{"compound": "BaLaFeBiO6", "space_group": "No. 8", "method": "DFT (PBEsol)", "net magnetic moment μ [μB per atom]": 0.40}